[r²SCAN] hexagonal AuY2C (space group P63/mmc, no. 194): volume = 21 Å³/atom
[r²SCAN] Mo8Ru (space group I4/mmm): volume = 15 Å³/atom
[r2SCAN+rVV10] orthorhombic IrLa3Se2 (space group Fddd, no. 70): volume = 28 Å³/atom
[r²SCAN] Li4Tb3SbS8 (space group R-3m): volume = 21 Å³/atom
[r2SCAN+rVV10] KTlSe (space group P21/m): volume = 34 Å³/atom
[r2SCAN+rVV10] tetragonal VNbCu6Te8 (space group P-42m, no. 111): volume = 25 Å³/atom
[r²SCAN] rhombohedral Np3Li4S8 (space group R-3m, no. 166): volume = 23 Å³/atom
[r²SCAN] K2Pa2O5F2 (space group I4/mmm): volume = 19 Å³/atom
[r2SCAN+rVV10] monoclinic PaLa2Na2Se6 (space group C2/m, no. 12): volume = 30 Å³/atom
[r2SCAN+U+rVV10] cubic NiK2Br6 (space group Fm-3m, no. 225): volume = 28 Å³/atom
[r²SCAN] orthorhombic ZnPtMg (space group Imma, no. 74): volume = 16 Å³/atom
[r²SCAN] monoclinic Ga2Ba2Ge (space group C2/m, no. 12): volume = 31 Å³/atom
[r²SCAN] monoclinic IrNa3Cl6 (space group P21/c, no. 14): volume = 22 Å³/atom
[r2SCAN+rVV10] rhombohedral Zr3CrTe8 (space group R-3m, no. 166): volume = 31 Å³/atom
[r2SCAN+U] tetragonal TiGeVO6 (space group P42nm, no. 102): volume = 10 Å³/atom
[r2SCAN+U+rVV10] monoclinic FeK2Cl4 (space group P21, no. 4): volume = 28 Å³/atom
[r2SCAN+rVV10] monoclinic CuLa2Se4 (space group P21/m, no. 11): volume = 25 Å³/atom
[r²SCAN] tetragonal InPdSc2 (space group P4/mmm, no. 123): volume = 20 Å³/atom
[r2SCAN+rVV10] rhombohedral K3Cs3GeI8 (space group R-3m, no. 166): volume = 50 Å³/atom
[r²SCAN] tetragonal Ni2TiZrGe4 (space group P4mm, no. 99): volume = 15 Å³/atom
[r²SCAN] tetragonal Rh2NiCo (space group I-4m2, no. 119): volume = 13 Å³/atom
[r²SCAN] cubic Zn3CuSe4 (space group P-43m, no. 215): volume = 22 Å³/atom
[r²SCAN] MgPd5Cu4 (space group P4/mmm): volume = 14 Å³/atom
[r²SCAN] monoclinic GaFe3B (space group C2/m, no. 12): volume = 11 Å³/atom